HISS gives a regular Si-Si bond with added 2 H near the interface of SiO2 on Si0.5Ge0.5(001) strained to Si (depth in Si0.5Ge0.5 = 1.6 Å, relative to interface 1) (remark: one site in one model; one charge is only metastable; the passivant doesn't stay bonded at the defect; the defect moves or rebonds away from this site; includes a wider rearrangement of the stack; its rebonding leaves an atom further out short of a bond; its depth differs with its charge; the same calculation in HSE06 missed its lab check) a defect transition level (+1/0) above E_V of Si0.5Ge0.5 of -1.88 eV.

r²SCAN gives the fcc Cu Σ7(111) twist GB with a solute Si atom (area per solute atom of 1.16 nm²) (remark: not checked against measurements) a segregation energy to the free surface, referenced to a substitutional solute in bulk Cu, most favourable site on either fracture surface (negative favours segregation) of -0.47 eV.

r2SCAN+rVV10 predicts that a single O adatom on clean NiAl(110) has a minimum adatom–Al distance in the ground-state adsorption geometry of 1.80 angstrom, an adatom height at the lowest-energy site, relative to the outermost atom of the clean surface of 1.00 angstrom, a Bader charge at the preferred adsorption site of -1.57 e and an adatom local spin magnetic moment, magnitude, by Hirshfeld analysis at the energetically most favourable site of 0.00 Bohr magnetons.

r²SCAN gives Ba/Ta co-substituted HfO2 (monoclinic, P21/c) with cation fractions of 3.12% and 6.25%, respectively (σ = 0, single SQS configuration, Hf29Ta2BaO64) (remark: not checked against measurements) a theoretical band gap (counting any defect levels) of 3.81 eV.

r²SCAN predicts that an additional Br atom in a-W2N (in one cell, at the highest saddle of the easiest endless path, with nearby atoms W 2.37, W 2.38, W 2.43, N 2.46, N 2.50, W 2.92, W 3.00 Å away, without zero-point energy) (remark: not checked against measurements; a site's energy may be too low, if the glass itself settled; the glass itself settled at a saddle, which makes this unsure; a most stable site has a host atom moved to another place, and a lower one may have been missed; an unconverged hop may be higher; for H in metallic glasses such barriers are mostly above the measured ones; a learned potential made the glass) has an activation barrier for diffusion of 4.64 eV.

TASK on r2SCAN geometries predicts that 4H-SiC (P63mc) doped with zinc to 3.0×10²¹ cm⁻³ (6.25% of the silicon sites) (uncharged dopants in a regular array, each on a hexagonal site next to 4 carbon atoms, r2SCAN lattice as before doping, 3m symmetry at the dopant, SOC ignored) (remark: not checked against measurements; another form is close in energy, and other methods may prefer it; its carriers are neither clearly free nor bound; the valence band edge is ill-defined) has a theoretical second-lowest minority-spin in-gap impurity band, mean energy above the VBM of 0.50 eV, a theoretical onset of the second-lowest minority-spin impurity band within the bandgap above E_VBM of -0.07 eV, a theoretical E_top of the second-lowest minority-spin gap impurity band, referenced to E_V of 0.90 eV, a filling of the second-lowest spin-minority impurity band within the gap of 6 %, a Zn-projected weight of the second-lowest minority-spin IB in the gap of 19 % and a weight of the second-lowest minority-spin in-gap impurity band on the atoms neighboring Zn of 57 %.

r2SCAN+rVV10//rev-vdW-DF2 gives the reaction CH2C(O)CHCCH* → CH2CCHCCH* + O* on Al/Ir-terminated IrAl(110) precovered with 11.7 Al per nm² (1.02 nm² cell) (remark: the same calculation in rev-vdW-DF2 missed its lab check on clean surfaces' barriers; the surface itself rearranges; an adsorbed state may be short-lived) a transition-state energy relative to the separately adsorbed products of 2.22 eV.

harmonic transition-state theory on rev-vdW-DF2 predicts that the dissociation of adsorbed HI into adsorbed H and I on Mo(110) with 1.8 preadsorbed CH2CHCHCH2 per nm² (1.12 nm² surface supercell) (remark: this method missed its lab check on clean surfaces' barriers; the layer has a lower arrangement that the search missed; any barrier to entering the layer is left out; the saddle is mainly another motion than the bond's breaking) has a log₁₀ of the reaction probability per gas-surface collision at 300 °C, without blocking by the layer of 0.0.

harmonic transition-state theory on optB88-vdW//rev-vdW-DF2 predicts that (CH3)2NNH2* → N(CH3)2* + NH2* on Pt(111) (remark: the same calculation in rev-vdW-DF2 missed its lab check on barriers; no saddle was found on the path) has a 200 °C forward rate constant, log10(k/s⁻¹) of 9.0, a 300 °C forward rate constant, log10(k/s⁻¹) of 10.1, a 400 °C forward rate constant, log10(k/s⁻¹) of 10.8, a log10 of the site-normalized backward rate constant in s⁻¹ at unit coverages, 300 °C of 8.0 and a log₁₀ of the surface reaction probability per collision from the gas phase at 300 °C of 0.0.

r2SCAN+rVV10 with HSE06 band edges predicts that Mo on Zn's site in MgZnSe2 (P-4m2) (an ordered alloy, with the pure elements as reservoirs) (remark: not checked against measurements) has a defect formation energy E^f for a mid-gap Fermi level of 3.03 eV and a thermodynamically stable charge state at E_F = E_VBM + E_g/2 of 1 e.

HSE06 on r2SCAN geometries gives an In atom (neighbours O at 2.10, 2.12, 2.13, 2.14 and 2.37 Å; nearest metal In at 3.11 Å; 2.0 Å from the defect) with the most spin in its sphere at an O vacancy with one H 3.6 Å away (charge 0; as H on metal; the missing O was bonded to 4 In; the metals nearest to the vacant site are In at 2.0 Å, In at 2.2 Å, In at 2.4 Å, In at 2.5 Å and In at 3.5 Å) in amorphous In-Zn mixed oxide with a molar In-to-Zn ratio of 5:1 (remark: a learned potential made the glass; it may ionize in a larger cell; this form is never the stable one in HSE06) an integrated s spin density within the atom's PAW sphere of 0.056 electrons, a p-orbital spin population in the atom's PAW sphere of 0.039 electrons and a d-orbital spin population in the atom's PAW sphere of 0.011 electrons.

harmonic transition-state theory on r2SCAN+rVV10//rev-vdW-DF2 gives MoO(OH)Cl2* → MoO2Cl2* + H* on the Si-terminated Mo5Si3(110) surface (remark: the same calculation in rev-vdW-DF2 missed its lab check on barriers; a bond is so stretched that an adsorbate may be little more than its pieces) a 200 °C forward rate constant, log10(k/s⁻¹) of -1.3, a 300 °C forward rate constant, log10(k/s⁻¹) of 1.3 and a 400 °C forward rate constant, log10(k/s⁻¹) of 3.0.

r2SCAN+rVV10 predicts that the reaction B-N + H2S → B-SH + H-N of one molecule with one B-N bond in threefold-coordinated (sp²) amorphous BN (in the absence of the molecule, at one typical unreacted 1.51 Å bond, where the B to be attacked has 3 N ligands and the leaving N binds 3 B at 102° and 125° to that bond) (remark: the glass is a bond-switching model) has a Bader charge on B at the site of attack of 2.27 e and a net Bader charge on the departing N of -2.25 e.

PBEsol ΔSCF on r2SCAN+rVV10 geometries predicts that a C atom (bonded to 3 H and Ga) of intact adsorbed GaMe3 on clean, distorted cubic TaN(100) surface (surface concentration Γ = 0.65 nm⁻²) (remark: its lab check passed, but had no case like this; the thin slab distorts; the surface is metastable, as it has a lower form; the slab is probably too thin, so it may be 0.4 eV off) has a C 1s core-level binding energy (CLBE, Fermi-level reference, aligned to one measured peak) of 284.45 eV.

DD-RSH-CAM gives a Pd interstitial defect in monoclinic B4C (Cm) a d_min(Pd–B), q = +2 of 1.96 angstrom, a d_min(Pd–B), q = +1 of 1.96 angstrom, a d_min(Pd–B), q = 0 of 1.99 angstrom and a d_min(Pd–B), q = -2 of 1.96 angstrom.

r2SCAN-D4/SMD//B3LYP-D4 gives scission of the hafnium–oxygen bond of Hf(OH)3-OTi(OH)3, a cluster model of doped or mixed HfO2, by H3PO4 in water (3 additional explicit water molecules, 1 M etchant, pathway in which the metal first binds the incoming group) (remark: this method missed its lab check; the change with temperature is unreliable; the metal has fewer neighbors than in many solids, so may react far more easily than its film; the metal may hold too few waters; ωB97M-V's barriers on metals are below measured ones; forms with a further bridge, which can be much lower, were left out) a per-bond log10 TST rate (rate in s⁻¹) for 1 M etchant at T = 80 °C of 2.4 and a per-bond log10 TST rate (rate in s⁻¹) for 1 M etchant at T = 160 °C of 4.0.